Calculated properties

compound; space group; system; method; remark; maximum zone-center phonon frequency (no LO-TO splitting) [cm^-1]
CoNi7; Fm-3m; on the lattice of CoIr7; HISS; "doubtful; without LO-TO splitting"; 192
ordered Cs0.5Rb0.5Te; Pmc21, no. 26; -; r²SCAN; without LO-TO splitting; 169
Cd2SrK2S4; C2/m, no. 12; -; HSE; without LO-TO splitting; 298
IF3; Cmc21, no. 36; -; r²SCAN+D3(BJ); "doubtful; without LO-TO splitting"; 610
LaSc2Ga3; P4/mmm; -; HSE; without LO-TO splitting; 227
CdHg4Se2Te3; R3m; -; GGA-PBEsol; without LO-TO splitting; 167
MgPd5; P-62m; on the lattice of RuPd5; r²SCAN; without LO-TO splitting; 271
ordered PbS0.25Se0.5Te0.25; P2/m, no. 10; -0.8% biaxial strain parallel to (001); r²SCAN; without LO-TO splitting; 166
WO3; Pbcn, no. 60; under 9 GPa pressure; HSE; without LO-TO splitting; 1125
NiSrTeO6; P312, no. 149; +1.2% biaxial strain parallel to (0001); r²SCAN; without LO-TO splitting; 695
ordered Ga0.2Al0.8Sb0.2As0.8; Imm2, no. 44; under 6 GPa pressure; GGA-PBEsol; without LO-TO splitting; 394
Na2AuH5; I4mm; -; PBEsol+D3; without LO-TO splitting; 2001